When Mg3MnO2(BO3)2 (C2/m, no. 12) is calculated with r2SCAN+U, the formation energy is -2.8 eV/atom.
We ran r2SCAN+rVV10 on K2PtI4Cl2 (C2/m, no. 12) and found that its formation energy is -1.1 eV/atom.
When C15 YCo2 is calculated with DFT-r2SCAN, the formation energy is -0.1 eV/atom.
We ran r2SCAN+rVV10 on Cs4SrI6 (R-3c, no. 167) and found that its formation energy is -1.8 eV/atom.
We ran r2SCAN+rVV10 on Bi4SnS7 (P-3m1, no. 164) and found that its formation energy is -0.4 eV/atom.
We ran DFT-r2SCAN on Ba6Os2ON6 (R-3, no. 148) and found that its formation energy is -1.0 eV/atom.
We ran DFT-r2SCAN on SrRh2As2 (P21/c, no. 14) and found that its formation energy is -0.9 eV/atom.
When BaC2S2O6F6 (C2/c, no. 15) is calculated with r2SCAN+rVV10, the formation energy is -1.9 eV/atom.
When Cu2CdSnTe3S (Cm, no. 8) is calculated with r2SCAN+rVV10, the formation energy is -0.3 eV/atom.
We ran DFT-r2SCAN on Ba3CaRuO6 (R-3c, no. 167) and found that its formation energy is -2.6 eV/atom.
We ran DFT-r2SCAN on RuP2O7 (P-1, no. 2) and found that its formation energy is -1.9 eV/atom.
We ran DFT-r2SCAN on Mg4B6O12S (I-43m, no. 217) and found that its formation energy is -2.7 eV/atom.
When MoOF3 (Cm, no. 8) is calculated with r2SCAN+U+rVV10, the formation energy is -2.5 eV/atom.
We ran r2SCAN+U on CaFeTeO6 (P312, no. 149) and found that its formation energy is -1.8 eV/atom.
When Ag2CdSiTe3Se (Cm) is calculated with r2SCAN+rVV10, the formation energy is -0.2 eV/atom.
We ran DFT-r2SCAN on hexagonal FeGe (P6/mmm) and found that its formation energy is 0.0 eV/atom.